Simulation summary

rev-vdW-DF2 with HSE06 band edges predicts that a substitutional Si impurity at the O site in zeta-Nb2O5 (8f Wyckoff site, 2 Nb neighbours at a mean 1.94 Å, elemental reservoirs) (remark: a lower state may be missing; an unsure finite-size correction; not checked against measurements) has a formation energy with Fermi level in mid gap of -3.23 eV and a most stable charge with Fermi level in mid gap of 6 e.
ωB97X-D3(BJ) gives gaseous W(NO)⁺ (quintet, cation of: nitrosyltungsten) (remark: a ground state's spin is unsure) a Hirshfeld charge on the W atom of 0.88 e, a Hirshfeld charge on the nitrosyl ligand of 0.12 e, a Hirshfeld spin population on the W atom of 3.88 and a Hirshfeld spin population on the nitrosyl ligand of 0.12.
CCSD(T)//ωB97X-D3(BJ) gives the gas-phase dissociative ionization e⁻ + GaH(OMe)2 → Ga(OMe)2⁺ + H + 2 e⁻ (remark: not checked against measurements) a thermochemical threshold energy at 0 K of 10.81 eV.
harmonic transition-state theory on RPBE//rev-vdW-DF2 gives dissociation of adsorbed SiHF2 into SiHF* and F* on Si-terminated Mo3Si(110) a log10 of the forward rate constant in s⁻¹ (200 °C) of 7.2, a log10 of the forward rate constant in s⁻¹ (300 °C) of 8.2, a log10 of the forward rate constant in s⁻¹ (400 °C) of 8.8 and a log10 of the backward rate constant in s⁻¹ (300 °C, per site at unit coverages) of 9.6.